DFT results

r2SCAN meta-GGA predicts that Cd1 Mg2 S4 Zn1 (I-4, tetragonal) has an atomic volume of 22.5 Å³ per atom.